According to r²SCAN, SrCaAuN (Cmcm, orthorhombic) has a calculated E$_{gap}$ of 0.00 eV. According to GGA-PBEsol, the (11-20) surface of intermetallic DyPt2In (P6_3/mmc) has a surface energy γ of 1.38 J/m2. At the HSE level, AgCd$_{2}$InS$_{4}$ (Pmn2$_{1}$, orthorhombic) shows a calculated E$_{g}$^dir of 1.87 eV. At the r²SCAN level, YCu6Si2 (I4/mmm) shows a shear modulus of elasticity of 65 GPa and a Young's modulus of 168 GPa. According to r²SCAN, Zn$_{32}$Ta$_{15}$SbO$_{72}$ (P3, trigonal) has a magnetic moment of 0.00 Bohr magnetons per atom. According to r²SCAN, CaPtTeO6 (P312) has a V/N of 13.1 Å3/atom. According to r²SCAN, the (11$\bar{1}$) face of NaBi$_{5}$Ta$_{4}$O$_{18}$ (Cm, monoclinic) has a surface energy γ of 0.90 J/m2. At the r²SCAN level, the (111) face of Ba$_{3}$RuO$_{6}$ (P2$_{1}$/c, monoclinic) shows a surface energy γ of 0.49 J/m2. At the r2SCAN+rVV10 level, the (105) face of RaSc$_{2}$O$_{2}$ (I4/mmm, tetragonal) (remark: perhaps lowered by a distortion) shows a surface energy γ of 0.69 J/m2. At the DFT-LDA level, WAlSi (P3212) shows a magnetic moment of 0.00 Bohr magnetons per atom. At the r²SCAN level, Zn in dilute solid solution in HfZr$_{3}$C$_{4}$ (Pm$\bar{3}$m, cubic) shows a Zn solution enthalpy of 2.62 eV, an enthalpy of dissolution per Zn atom at saturation of 2.85 eV and a relaxation volume of the Zn solute of 11.5 Å³. According to the study of a defect (r2SCAN, against HSE06's band edges), an interstitial cobalt atom ($\mathrm{Co_{i}}$) in Zn$_{4}$Se$_{3}$S (R3m, rhombohedral) has a defect formation energy (DFE) with E$_{F}$ at the center of the band gap, under defect-favoring growth conditions of 1.81 eV and a midgap interstitial formation energy E$_{form}$ relative to the elemental phase of 1.81 eV. At the r²SCAN level, Gd$_{3}$InTa$_{12}$O$_{36}$ (Cm, monoclinic) shows a formation enthalpy of -3.17 eV atom⁻¹. According to GGA-PBEsol, Th$_{2}$ZnGa$_{3}$ (Fmmm, orthorhombic) has an average energy of a set of vacancies of 2.34 eV. According to r2SCAN+rVV10, Mg$_{2}$CdTeSe$_{2}$ (Imm2, orthorhombic) has a V/N of 28.9 Å3/atom. At the r2SCAN+rVV10 level, AuGa3(NO2)4(NO3)16 (C2) shows a shear modulus of elasticity of 8 GPa and a Young's modulus of 20 GPa.